1. rearranged TaClBr4⁺ → TaClBr3 + Br⁺ (gas phase): ωB97M-V//ωB97X-D3(BJ) (remark: not checked against measurements; far from the other functionals) dissociation energy at 0 K 5.00 eV
2. gas-phase dissociation Ni(allyl)⁻ → Ni + allyl⁻: ωB97M-V//ωB97X-D3(BJ) (remark: not checked against measurements) dissociation energy at 0 K 2.08 eV
3. the gas-phase dissociation V(NEtMe)3⁻ → V(NEtMe)2 + NEtMe⁻: ωB97M-V//ωB97X-D3(BJ) (remark: not checked against measurements) dissociation energy at 0 K 3.14 eV
4. gas-phase dissociation W(C2Me2)(CO)4⁺ → W(CO)4⁺ + MeC≡CMe, C2Me2: 2-butyne: ωB97M-V//ωB97X-D3(BJ) (remark: not checked against measurements; far from the other functionals) dissociation energy at 0 K 3.21 eV
5. removal of one neutral chlorine atom from ZnCl2(NH3)⁺ in vacuum to leave ZnCl(NH3)⁺: ωB97M-V//ωB97X-D3(BJ) (remark: not checked against measurements) dissociation energy at 0 K 0.83 eV
6. gas-phase dissociation LaCp2⁻ → LaCp⁻ + Cp: ωB97M-V//ωB97X-D3(BJ) (remark: not checked against measurements; a ground state's spin is unsure; spin-contaminated) dissociation energy at 0 K 4.08 eV
7. gas-phase dissociation Mo(O)EtCl⁻ (rearranged) → MoEtCl + O⁻: ωB97M-V//ωB97X-D3(BJ) (remark: not checked against measurements) dissociation energy at 0 K 7.22 eV
8. the gas-phase dissociation MoH5⁻ → MoH4 + H⁻: ωB97M-V//ωB97X-D3(BJ) (remark: not checked against measurements) dissociation energy at 0 K 2.91 eV